1. NbMo₃As₆ in Cm: PET-OMAD-S (machine-learned potential) volume 17.3 Å³/atom
2. Sn2CdHgS4 in P2/m: PET-OMat-S (machine-learned potential) volume 28.3 Å³/atom
3. MgZn3SeSTe2 in C2: DFT-r2SCAN volume 25.6 Å³/atom
4. CaIn₃Bi₂ in C2/c: DFT-r2SCAN volume 29.4 Å³/atom
5. BaAu4As2 in C2/m: DFT-r2SCAN volume 24.7 Å³/atom
6. NiAg₂Cu₄ in I4mm: DFT-PBEsol volume 12.7 Å³/atom
7. Ta4In in I4/m: r²SCAN+SOC volume 18.8 Å³/atom
8. MgHgS2 in Cm: PET-MAD-S 1.6 (machine-learned potential) volume 24.3 Å³/atom
9. Ga₄SiO₈ in C2/m: DFT-HSE06 volume 10.5 Å³/atom
10. Au₃SnSb₂ in I4/mmm: DFT-r2SCAN volume 23.3 Å³/atom
11. Rh7In3 in C2/m: PET-OMat-S (machine-learned potential) volume 15.9 Å³/atom
12. InAl₂AsSb₂ in Imm2: PET-OMat-S (machine-learned potential) volume 29.8 Å³/atom
13. Mo₄ReS₉Te in Cm: HSE06+D3(BJ) volume 17.3 Å³/atom
14. BaSr3Sb4H4 in P1: DFT-PBEsol volume 25.1 Å³/atom
15. CuAlSTe in Ama2: DFT-r2SCAN volume 22.6 Å³/atom
16. SrAu₂Al in Cmcm: PET-OMat-S (machine-learned potential) volume 24.4 Å³/atom
17. Ca₃SnGe₅P₆ in Cm: rev-vdW-DF2 volume 21.5 Å³/atom
18. TiCo8 in C2/m: DFT-PBEsol volume 10.7 Å³/atom
19. CuAgZnBr4 in P222: BLYP volume 30.0 Å³/atom
20. Y₂SSe₂ in R3m: rev-vdW-DF2 volume 27.1 Å³/atom
21. Ni₂Cu₂AlIn₂ in Amm2: PET-OMat-S (machine-learned potential) volume 14.5 Å³/atom
22. TiV3 in P4/nmm: DFT-r2SCAN volume 14.3 Å³/atom
23. CoPtNiSi3 in R3m: DFT-PBEsol volume 13.4 Å³/atom
24. NpAsS in P4/nmm: PET-OMat-S (machine-learned potential) volume 20.1 Å³/atom
25. MnAu₆CdAg in Cm: DFT-HSE06 volume 17.7 Å³/atom
26. MgAuO2 in Cmmm: DFT-PBEsol volume 11.9 Å³/atom
27. Ag₂AlGaSSe₃ in P1: DFT-HSE06 volume 24.0 Å³/atom
28. PuIn in P4/mmm: PET-OMat-S (machine-learned potential) volume 25.4 Å³/atom
29. Nb8Pt in Fmmm: DFT-r2SCAN volume 17.6 Å³/atom
30. Zr2TiMoZn2 in Cmmm: DFT-r2SCAN volume 17.5 Å³/atom
31. Hf₃Sc₃Mn₂Ru₄ in I4/mmm: MACE-MPA-0 (machine-learned potential) volume 16.8 Å³/atom
32. Sn₄C₂AsSe in Amm2: DFT-r2SCAN volume 18.8 Å³/atom